Calculated properties

[r2SCAN, for the best-conducting or the mean polarisation] sodium monogermanide (NaGe) (#123): energy of the lowest plasmon for the best-conducting or the mean polarisation = 3.95 eV
[r2SCAN+rVV10, for the best-conducting or the mean polarisation] Bi2BaLi2 (#139): energy of the lowest plasmon for the best-conducting or the mean polarisation = 2.02 eV
[PBEsol, for the best-conducting or the mean polarisation] KZn4SnAs2 (R-3m), wavelength: 633, thickness: 10: energy of the lowest plasmon for the best-conducting or the mean polarisation = 12.60 eV, photon energy at which transitions between bands give an ε2 of 1 for the best-conducting or the mean polarisation = 0.40 eV
[r2SCAN+rVV10, for the best-conducting or the mean polarisation] Ta3SeS5 (P31m): energy of the lowest plasmon for the best-conducting or the mean polarisation = 21.89 eV
[r2SCAN, for the best-conducting or the mean polarisation] Ta3CAs (Cmcm) (remark: above a zero of ε1 at 1.98 eV that is too damped to count): energy of the lowest plasmon for the best-conducting or the mean polarisation = 22.13 eV
[PBEsol, for the best-conducting or the mean polarisation] Mg2P (#225), wavelength: 532, thickness: 10: energy of the lowest plasmon for the best-conducting or the mean polarisation = 2.65 eV
[r2SCAN, for the best-conducting or the mean polarisation] InTl2Li2 (#139): energy of the lowest plasmon for the best-conducting or the mean polarisation = 10.48 eV
[r2SCAN, for the best-conducting or the mean polarisation] CaZnP2 (P4/mmm): energy of the lowest plasmon for the best-conducting or the mean polarisation = 15.70 eV
[PBEsol, for the best-conducting or the mean polarisation] Mg5Hg3Sb (P63/mcm), wavelength: 300, thickness: 10: energy of the lowest plasmon for the best-conducting or the mean polarisation = 11.49 eV
[r2SCAN, for the best-conducting or the mean polarisation] UB2C (#166), wavelength: 633, thickness: 10 (remark: above a zero of ε1 at 0.21 eV that is too damped to count): energy of the lowest plasmon for the best-conducting or the mean polarisation = 18.37 eV
[r2SCAN+rVV10, for the best-conducting or the mean polarisation] Sr2Ag2I (R-3m): energy of the lowest plasmon for the best-conducting or the mean polarisation = 3.32 eV
[r2SCAN, for the best-conducting or the mean polarisation] PdRuNb6 (#200), wavelength: 633, thickness: 10: energy of the lowest plasmon for the best-conducting or the mean polarisation = 10.80 eV
[r2SCAN, for the best-conducting or the mean polarisation] SnMg2Li (#139): energy of the lowest plasmon for the best-conducting or the mean polarisation = 12.31 eV
[r2SCAN+rVV10, for the best-conducting or the mean polarisation] Th2O2Te (#139) (remark: above a zero of ε1 at 1.75 eV that is too damped to count): energy of the lowest plasmon for the best-conducting or the mean polarisation = 15.52 eV
[r2SCAN, for the best-conducting or the mean polarisation] AlNiYSi (#63): energy of the lowest plasmon for the best-conducting or the mean polarisation = 15.73 eV
[PBEsol, for the best-conducting or the mean polarisation] BaPd2Al5 (Immm), wavelength: 633, thickness: 10: energy of the lowest plasmon for the best-conducting or the mean polarisation = 12.11 eV